First-principles data

## Si(110) covered with adsorbed hydrogen, reaction GeCl4(g) + H* → GeCl3* + HCl(g) (exchange with a surface group; the two bonds swap partners) at a surface Si atom, 1.25 nm² surface cell
HSE06-D3(BJ)//r2SCAN+rVV10 results
remark: its k-points omit Γ, so the gap may be too wide
lowest unoccupied energy level of the product slab with respect to vacuum, without any gaseous by-product: -3.75 eV